PBEsol gives trigonal Bi2C3Hf2Zr2 (space group P-3m1) a magnetic moment of 0.00 Bohr magnetons per atom. r²SCAN predicts that vasilite (Pd16S7) has a magnetic moment of 0.00 Bohr magnetons per atom. r²SCAN predicts that triclinic N18Ta35W (space group P1) has a magnetic moment of 0.00 Bohr magnetons per atom. HSE06 gives BaLaTi2O5N (space group Pmc21) a magnetic moment of 0.00 Bohr magnetons per atom. B3LYP predicts that cubic Ni2O7Y2 (space group Fd-3m) has a magnetic moment of 0.00 Bohr magnetons per atom. r²SCANh predicts that Li2CuSnBS5 (space group C2221) has a magnetic moment of 0.00 Bohr magnetons per atom. r²SCAN gives rhombohedral Al3Fe5Nb4 (space group R-3m) a magnetic moment of 0.00 Bohr magnetons per atom. PBEsol gives Ca12Si3O16(OH)4 (space group P-42c) a magnetic moment of 0.00 Bohr magnetons per atom. r²SCAN+rVV10 predicts that MgZn3Po4 (space group P-43m) has a magnetic moment of 0.00 Bohr magnetons per atom. r²SCAN+D4 predicts that orthorhombic CuGe2Hf2Se6 (space group Pmn2_1) has a magnetic moment of 0.00 Bohr magnetons per atom. r²SCAN gives Sc3AsSe3 (space group I4132) a magnetic moment of 0.00 Bohr magnetons per atom. r²SCAN gives tetragonal BrF4Li (space group I-4) a magnetic moment of 0.00 Bohr magnetons per atom.